Compound & Space group & Method & Result \\
\hline
cubic double perovskite Sr$_{2}$AlSbO$_{6}$ & - & r2SCAN meta-GGA & magnetic moment 0.00 μB/atom \\
RbTaCl6 & C2/c & rev-vdW-DF2 & energy of hydrolysis to HCl -0.29 eV per H₂O \\
cubic HfPtGa & F-43m, cubic & r2SCAN meta-GGA & formation energy -0.90 eV/atom \\
Hf2Ta3Ge3C & P63/mcm & r2SCAN meta-GGA & magnetic moment 0.00 μB/atom \\